crystal & space group & functional & result \\
\hline
CoFe₄B₃ & I4/mcm, tetragonal & GGA-PBEsol & bulk elastic modulus 268 GPa \\
RuPoBr₆ & P1̄, triclinic & r2SCAN+rVV10 & mass per unit volume 5.23 g/cm3; decomposition energy (negative if stable) 31 meV atom⁻¹; energy of cohesion 2.68 eV per atom \\